Calculated properties

1. surface reaction CH2CHCH(ads) + O(ads) → CH2CHC(ads) + OH(ads) on Ru(0001): optB88-vdW//rev-vdW-DF2 (remark: not checked against measurements) reaction energy (each species adsorbed separately) 0.37 eV